According to r2SCAN+rVV10, the reaction O-H* + B(NMe2)3 → O-B(NMe2)2* + HNMe2 (first ligand exchange) on α-cristobalite SiO2(101) with 4.9 single silanols per nm² (1.63 nm² cell) has a top of the slab's occupied states referenced to vacuum after the step once any gaseous product has left of -4.99 eV, a vacuum-referenced LUMO level of the slab after the step and desorption of any gaseous product of -1.23 eV and an outward dipole moment change Δμ per cell after the reaction step, relative to the surface before it, excluding any gas-phase product of 0.34 e Å.
According to r2SCAN+rVV10, the etch step F(g) → F (on the site's own Si), with the surface's Si-Si parted (the first reaction of F• near the Si-Si dimer bond of (*Si)2(*SiF)SiF; biaxially strained by -2%) on (100) silicon with a 2×1 dimer reconstruction and every dimer atom singly F-terminated (1.14 nm² surface cell) (remark: its k-points omit Γ, so the gap may be too wide) has an E_HOMO (slab, before reaction, vs. vacuum) of -6.60 eV and a lowest unoccupied level of the slab relative to the vacuum level before reaction of -5.20 eV.